{"compound": "Ca2Ga2Al2Se7S", "space_group": "Pm, No. 6", "method": "r²SCAN", "E_f [eV atom⁻¹]": -1.26}